Simulation summary

Within GGA-PBEsol, Ni7Zn3 (110) (C2/m, monoclinic) (10.3-Å-thick slab) is found to have a surface energy σ of 2.37 J/m². FeSi-type PdGa (001) (12.2-Å-thick slab) was studied in N12 (remark: doubtful: it includes the strain energy of another functional's geometry), where its surface energy σ equals 1.25 J/m². Rh2Co3 (10-11) (R-3m, rhombohedral) (11.2-Å-thick slab) was studied in SevenNet-l3i5 (machine-learned potential), where its surface energy σ equals 2.14 J/m². Sc2InAlN4 (110) (P4/mmm, tetragonal) (8.9-Å-thick slab) was studied in r2SCAN+D3(BJ)-ATM, where its surface energy σ equals 1.20 J/m². WCr (001) (Imma, orthorhombic) (4.3-Å-thick slab) was studied in GGA-PBEsol, where its surface energy σ equals 3.27 J/m². Within r2SCAN+SOC, Ti6PtGe2 (10-10) (P-62m, hexagonal) (18.6-Å-thick slab) (remark: doubtful: it includes the strain energy of another functional's geometry) is found to have a surface energy σ of 2.22 J/m². Within r2SCAN+D3(BJ), the (100) surface of InBi (P4/nmm) (7.3 Å film) (remark: doubtful: it includes the strain energy of another functional's geometry) is found to have a surface energy σ of 0.61 J/m². MoCoNi2 (100) (I4/mmm, tetragonal) (7.0-Å-thick slab) was studied in PET-OMat-S (machine-learned potential), where its surface energy σ equals 2.67 J/m². NaScGe2O6 (001) (C2/c, monoclinic) (8.0-Å-thick slab) was studied in BEEF-vdW (remark: doubtful: it includes the strain energy of another functional's geometry), where its surface energy σ equals 1.11 J/m². The (11-20) surface of Sc4PtCu2Al (R-3m) (9.2 Å film) was studied in PET-MAD-S 1.6 (machine-learned potential), where its surface energy σ equals 1.39 J/m². Within HSE12s, the (110) surface of Pd3Se4 (C2/m) (10.9 Å film) (remark: doubtful: it includes the strain energy of another functional's geometry) is found to have a surface energy σ of 0.32 J/m². Within r2SCAN+D3(BJ)-ATM, CaPdCd (100) (Pnma, orthorhombic) (10.8-Å-thick slab) is found to have a surface energy σ of 1.30 J/m². Within WC, CaMgGe (001) (Pnma, orthorhombic) (16.6-Å-thick slab) (remark: doubtful: it includes the strain energy of another functional's geometry) is found to have a surface energy σ of 0.89 J/m². Within LDA, CaPtSiGe2 (100) (I4mm, tetragonal) (4.4-Å-thick slab) (remark: doubtful: it includes the strain energy of another functional's geometry) is found to have a surface energy σ of 1.10 J/m². Within GGA-PBEsol, the (101) surface of ScV2 (I4/mmm) (9.0 Å film) is found to have a surface energy σ of 2.02 J/m². The (001) surface of HgSn3SbAs (P21/m) (8.9 Å film) was studied in r²SCAN, where its surface energy σ equals 0.33 J/m².